Calculated properties

Task: estimate the r2SCAN meta-GGA result for a neutral Zn-site vacancy (next to 3 S and 1 Te) in trigonal Zn<sub>4</sub>Mg<sub>2</sub>S<sub>5</sub>Te (P3, trigonal) (36-atom cell, from the pure elements).
Answer: E<sub>f</sub> 3.93 eV

Q: What does DFT (PBEsol) give for a neutral Sb-on-As antisite defect (site 1 of 2) in monoclinic Al<sub>4</sub>In<sub>4</sub>As<sub>3</sub>Sb<sub>5</sub> (Cm, monoclinic) (32-atom cell, from the pure elements)?
A: The E<sub>f</sub> is 0.45 eV.

Q: What does HSE06 hybrid DFT give for a neutral Zr-site vacancy (site 1 of 2) in rhombohedral TaZr<sub>3</sub>N<sub>4</sub> (R-3m, rhombohedral) (32-atom cell, from the pure elements) (remark: doubtful: it includes the strain energy of another functional's geometry)?
A: The E<sub>f</sub> is 2.56 eV.

Task: estimate the SevenNet-0 (machine-learned potential) result for a neutral Cu interstitial in monoclinic In<sub>6</sub>NPAs<sub>4</sub> (Pm, monoclinic) (24-atom cell, from the pure elements).
Answer: E<sub>f</sub> 0.53 eV